Calculated properties

With DFT-HSE06, we obtain for cesium tetraperoxotantalate (space group I-42m, #121) a calculated band-gap energy of 5.4 eV.
With DFT-r2SCAN, we obtain for YAg3 (space group I4/mmm, #139) a calculated band-gap energy of 0.0 eV.
Calculations on Mg2Ga3CrS8 (space group R-3m, #166) with DFT-r2SCAN yield a calculated band-gap energy of 1.7 eV.
With DFT-HSE06, we obtain for Sr3Ir2C (space group C2/c, #15) a calculated band-gap energy of 0.0 eV.